{"compound": "bare NiAl(110)", "system": "surface Al atom (bonded to 6 Ni and 4 Al, and to O and C of the adsorbate; 0.1 Å above the adsorbate-free surface's top heavy atom) beside reacted Cr(CO)6 (split into C5CrO5 (on Al and Ni) and CO (on Ni)), coverage 1.08 per nm²", "method": "PBEsol ΔSCF on r2SCAN+rVV10 geometries", "remark": "its lab check passed, but had no case like this; its calibration, in a metal, may not carry over; other products may be lower", "EB(Al 2p3/2) (EF = 0, calibrated to one experimental line) [eV]": 72.99}
{"compound": "Al2O3 (amorphous, 7.2 surface OH per nm²)", "system": "surface Al atom (bonded to 5 O, and to Cl of the adsorbate; 2.0 Å below the adsorbate-free surface's top heavy atom) beside intact adsorbed HfCl4, coverage 0.90 per nm²", "method": "PBEsol ΔSCF on r2SCAN+rVV10 geometries", "remark": "its lab check passed, but had no case like this; one small patch, and a learned potential made the glass; the surface is metastable, as it has a lower form; its calibration, in a metal, may not carry over; a bond of the surface opens", "EB(Al 2p3/2) (adsorbate-free surface E_vac = 0, calibrated to one experimental line) [eV]": 79.46}
{"compound": "bare RuAl(110) surface", "system": "surface Al atom (bonded to 6 Ru and 4 Al, and to F of the adsorbate; level with the adsorbate-free surface's top heavy atom) beside intact adsorbed BF3, coverage 1.00 per nm²", "method": "r2SCAN ΔSCF on r2SCAN+rVV10 geometries", "remark": "its lab check passed, but had no case like this; its calibration, in a metal, may not carry over", "EB(Al 2p3/2) (EF = 0, calibrated to one experimental line) [eV]": 72.31}
{"compound": "bare AlN(10-10) surface", "system": "surface Al atom (bonded to 3 N, and to Br of the adsorbate; 0.1 Å below the adsorbate-free surface's top heavy atom) beside intact adsorbed HBr, coverage 1.08 per nm²", "method": "HSE06 ΔSCF on r2SCAN+rVV10 geometries", "remark": "its lab check passed, but had no case like this; its calibration, in a metal, may not carry over; at best metastable, as a reacted form is lower", "EB(Al 2p3/2) (adsorbate-free surface E_vac = 0, calibrated to one experimental line) [eV]": 78.12}